Simulation summary

[PBE] Pb3IF5 (space group P4/n, no. 85): volume = 21 Å³/atom